Computed values

alpha-cristobalite silicon dioxide (P4_12_12), (001) face, 5.2 Å film by HSE06@PBE -> ionisation energy 9.3 eV [lab value: SiO2 (amorphous): ionisation energy = 9.4 eV]